First-principles data

Calculations on GaSb, doped with 10^19.7 cm⁻³ Ge, grown at 700 °C with anion share 0.5 and 10^−2.5 bar of hydrogen, annealed at 375 °C with our DFT code (r2SCAN) yield a log10 p (cm^-3) of 19.71, a log₁₀(compensating charge density/cm⁻³) of 16.02, a log10 concentration at the solubility limit (at./cm³) of 20.50 and a solute supersaturation Δμ of -0.396 eV.

Calculations on CuAlO2 grown in a hydrogen ambient (10^−0.5 bar, 1100 °C, anion share 0.6, Cu share 1) with Mg at a doping level of 10^20.58 cm⁻³ and given a post-growth anneal at 550 °C with our DFT code (r2SCAN) (remark: hydrogen from H2 or its compound with the anion, whichever gives it the lower chemical potential) yield a log10 p (cm^-3) of 19.41, a log₁₀(compensating charge density/cm⁻³) of 13.76 and a solute supersaturation Δμ of -0.722 eV.

Calculations on sodium-doped SnO with a dopant concentration of 10^18.5 cm⁻³, annealed at 250 °C after growth at 300 °C, an anion share of 1 and a hydrogen partial pressure of 10^−2 bar with VASP (PBEsol) (remark: hydrogen from H2 or its compound with the anion, whichever gives it the lower chemical potential) yield a log10 p (cm^-3) of 19.36 and a solute supersaturation Δμ of 0.0749 eV.

Calculations on SnS:Na ([Na] = 10^20.7 cm⁻³, growth temperature 700 °C, anion share 1) with our DFT code (r2SCAN) yield a log10 p (cm^-3) of 20.71, an acceptor ionisation energy of 0.00141 eV and a solute supersaturation Δμ of -0.0204 eV.

With our DFT code (r2SCAN), we obtain for SnSe:Ag ([Ag] = 10^19 cm⁻³, growth temperature 600 °C, anion share 1) a log10 p (cm^-3) of 20.23, a log₁₀(compensating charge density/cm⁻³) of 15.09, a log10 concentration at the solubility limit (at./cm³) of 19.98 and a solute supersaturation Δμ of -0.186 eV.

Calculations on MoSe2:Nb ([Nb] = 10^20.7 cm⁻³, growth temperature 1100 °C, anion share 0.7) with VASP (PBEsol with hybrid band edges) yield a log10 p (cm^-3) of 20.70, an acceptor ionisation energy of 0.147 eV, a log10 concentration at the solubility limit (at./cm³) of 20.77 and a solute supersaturation Δμ of -0.0432 eV.

With VASP (PBEsol with hybrid band edges), we obtain for gallium-doped germanium grown at 700 °C with a dopant concentration of 10^18.5 cm⁻³ a log10 p (cm^-3) of 18.50, a log10 concentration at the solubility limit (at./cm³) of 20.49 and a solute supersaturation Δμ of -0.877 eV.

Calculations on GaAs:Be ([Be] = 10^19.25 cm⁻³, growth temperature 900 °C, anion share 0.5) with our DFT code (r2SCAN) yield a log10 p (cm^-3) of 19.25, a log₁₀(compensating charge density/cm⁻³) of 13.34, a log10 concentration at the solubility limit (at./cm³) of 20.69 and a solute supersaturation Δμ of -0.781 eV.

With HSE06 defect energies in mass action, we obtain for MoTe2:Zr ([Zr] = 10^16.48 cm⁻³, growth temperature 800 °C, anion share 0.35) a log10 p (cm^-3) of 16.48, a log10 concentration at the solubility limit (at./cm³) of 18.65 and a solute supersaturation Δμ of -0.504 eV.

With our DFT code (r2SCAN), we obtain for MoS2, doped with 10^19.6 cm⁻³ Nb, grown at 600 °C with anion share 0 a log10 p (cm^-3) of 19.21, an acceptor ionisation energy of 0.0980 eV, a log10 concentration at the solubility limit (at./cm³) of 19.63 and a solute supersaturation Δμ of -0.0159 eV.

Calculations on CdTe:Na,Cl ([Na] = 10^19.3 cm⁻³, [Cl] = 10^18.8 cm⁻³) grown at 1000 °C with anion share 0.25 with VASP (PBEsol) yield a log10 p (cm^-3) of 11.21, a log10 concentration at the solubility limit (at./cm³) of 17.08 and a solute supersaturation Δμ of 0.220 eV.

Calculations on CuInSe2, doped with 10^18.8 cm⁻³ Mg, grown at 650 °C with anion share 1 and copper share 0.75 with VASP (PBEsol with hybrid band edges) yield a log10 p (cm^-3) of 17.16, a log₁₀(compensating charge density/cm⁻³) of 20.55 and a solute supersaturation Δμ of -0.468 eV.

With VASP (PBEsol with hybrid band edges), we obtain for CdTe:As,Cl ([As] = 10^17.5 cm⁻³, [Cl] = 10^17 cm⁻³) grown at 1000 °C with anion share 0.3 a log10 p (cm^-3) of 17.14, an acceptor ionisation energy of 0.0729 eV, a log10 concentration at the solubility limit (at./cm³) of 19.14 and a solute supersaturation Δμ of -0.582 eV.

With HSE (33% exact exchange) defect energies in mass action, we obtain for beryllium-doped GaAs with a dopant concentration of 10^19.7 cm⁻³, annealed at 400 °C after growth at 900 °C, an anion share of 0.7 and a hydrogen partial pressure of 10^−1 bar a log10 p (cm^-3) of 19.70 and a solute supersaturation Δμ of -0.105 eV.

Calculations on ZnSe:Li ([Li] = 10^18 cm⁻³, growth temperature 500 °C, anion share 1) with VASP (PBEsol) yield a log10 p (cm^-3) of 17.76, a log₁₀(compensating charge density/cm⁻³) of 14.47 and a solute supersaturation Δμ of -0.384 eV.

Calculations on BAs:Be ([Be] = 10^17.4 cm⁻³, growth temperature 830 °C, anion share 0.8) with VASP (PBEsol with hybrid band edges) yield a log10 p (cm^-3) of 17.31, an acceptor ionisation energy of 0.0474 eV, a log10 concentration at the solubility limit (at./cm³) of 19.04 and a solute supersaturation Δμ of -0.710 eV.